Calculated properties

compound, symmetry, case, functional, remark, result
SiC, P63mc, "recoiling C atom, 4H polytype, on one of the polytype's inequivalent sites, bonded to 4 Si, 192-atom cell at 0 K, kicked about 3° off [0001], 68° from pointing at a bonded neighbour, on a line that passes 0.2 Å from the Si atom 3.1 Å ahead, one trajectory after a recoil of 97.2 eV", r2SCAN molecular dynamics, -, E_kin of the PKA at 2.28 fs 92.40 eV; E_kin of the PKA at 3.15 fs 89.46 eV; E_kin of the PKA at 4.93 fs 75.72 eV; E_kin of the PKA at 7.28 fs 7.41 eV; E_kin of the PKA at 10.55 fs 20.88 eV; E_kin of the PKA at 16.06 fs 17.08 eV
gallium antimonide (GaSb), F4̄3m, "struck Ga lattice atom, bonded to 4 Sb, 144-atom cell at 0 K, kicked along [-1 -0.72 0.65], 11° from pointing at a bonded neighbour, on a line that passes 0.5 Å from the Sb atom 2.6 Å ahead, one trajectory after a recoil of 15.7 eV", r2SCAN molecular dynamics, the pseudopotentials are a few % off in the closest collision, E_kin of the PKA at 651.74 fs 0.19 eV
Si2N2O, -, "recoiling N atom, sinoite structure, axes c < b < a, bonded to 3 Si, 200-atom cell at 0 K, kicked along [0.24 -0.08 -1], 35° from pointing at a bonded neighbour, on a line that passes 1.0 Å from the Si atom 1.4 Å ahead, one trajectory after a recoil of 20.6 eV", r2SCAN molecular dynamics, -, E_kin of the PKA at 292.48 fs 0.02 eV
aluminum oxide (Al₂O₃), -, "struck Al lattice atom, corundum structure, bonded to 6 O, 190-atom cell at 0 K, kicked about 3° off [000-1], 61° from pointing at a bonded neighbour, on a line that passes 0.2 Å from the Al atom 3.8 Å ahead, one trajectory after a recoil of 15.7 eV", r2SCAN molecular dynamics, -, E_kin of the PKA at 37.72 fs 0.89 eV; E_kin of the PKA at 53.31 fs 1.25 eV; E_kin of the PKA at 82.44 fs 0.46 eV; E_kin of the PKA at 119.94 fs 1.31 eV; E_kin of the PKA at 182.82 fs 0.05 eV; E_kin of the PKA at 272.82 fs 0.08 eV
aluminium fluoride (AlF₃), -, "struck Al lattice atom, α-AlF3 structure, bonded to 6 F, 176-atom cell at 0 K, kicked along [-0.28 1 -0.72 -0.28], 24° from pointing at a bonded neighbour, on a line that passes 0.8 Å from the F atom 1.6 Å ahead, one trajectory after a recoil of 74 eV", r2SCAN molecular dynamics, -, E_kin of the PKA at 35.96 fs 0.67 eV; E_kin of the PKA at 54.44 fs 0.62 eV; E_kin of the PKA at 80.94 fs 1.86 eV; E_kin of the PKA at 120.56 fs 0.46 eV; E_kin of the PKA at 180.64 fs 0.69 eV; E_kin of the PKA at 270.37 fs 0.15 eV
tungsten disulfide (WS₂), -, "struck S lattice atom, 2H polytype, bonded to 3 W, 150-atom cell at 0 K, at r2SCAN+rVV10's lattice, kicked along [-1 0.04 0.96 0.42], 4° from pointing at a bonded neighbour, on a line that passes 0.2 Å from the W atom 2.4 Å ahead, one trajectory after a recoil of 17.2 eV", r2SCAN molecular dynamics, -, E_kin of the PKA at 39.36 fs 6.68 eV; E_kin of the PKA at 58.39 fs 2.88 eV; E_kin of the PKA at 87.58 fs 0.62 eV; E_kin of the PKA at 135.36 fs 0.73 eV; E_kin of the PKA at 196.19 fs 0.60 eV; E_kin of the PKA at 297.05 fs 0.04 eV
indium phosphide (InP), F4̄3m, "struck P lattice atom, bonded to 4 In, 144-atom cell at 0 K, kicked about 3° off [100], 52° from pointing at a bonded neighbour, on a line that passes 1.9 Å from the In atom 4.5 Å ahead, one trajectory after a recoil of 10.9 eV", r2SCAN molecular dynamics, -, E_kin of the PKA at 437.37 fs 0.45 eV; E_kin of the PKA at 651.29 fs 0.09 eV